First-principles data

Calculations on antimony substituting for selenium (next to 3 Hf) in HfSnS2Se2 in P3m1 (12.5% Sb) with PBE+D3(BJ) yield a lattice parameter a of 3.691 angstrom, a cell length c of 12.12 angstrom, an average nearest-neighbor distance at the 3-coordinate dopant site of 2.955 angstrom and a relative variation of the volume per atom of 0.376 %.